pristine In$_{0.5}$Ga$_{0.5}$As(110), surface As atom (bonded to 2 Ga and In, and to F of the adsorbate; 0.7 Å below the adsorbate-free surface's top heavy atom) beside reacted SF6 (split into F3S (with no bond to the surface), F (on In), F (on As) and F (on Ga)), adsorption density 0.69 nm⁻²
functional: PBEsol ΔSCF on r2SCAN+rVV10 geometries
remark: its lab check passed, but had no case like this; the alloy is an ordered stand-in; other products may be lower
core-level As 3d5/2 binding-energy shift (relative to the substrate's own line): 1.21 eV